Computed values

* triclinic Zn3Sn7 (P-1, No. 2): r²SCAN net magnetic moment 0.00 μB/atom
* LaFeNi4 (Cmmm): PBE net magnetic moment 0.65 μB/atom
* hexagonal LiCrS2 (P6_3mc, No. 186): PBE net magnetic moment 0.00 μB/atom
* orthorhombic MnRhSi (Ima2, No. 46): r²SCAN net magnetic moment 1.31 μB/atom
* rorisite (calcium fluorochloride): r2SCAN+rVV10 net magnetic moment 0.00 μB/atom
* DyAl3Ge3 (R3): r²SCAN (remark: 4f moments left out) net magnetic moment 0.00 μB/atom
* cubic Pd2ZnAl (Fm-3m, No. 225): r²SCAN net magnetic moment 0.00 μB/atom
* ThInSn (I41/amd): PBE net magnetic moment 0.00 μB/atom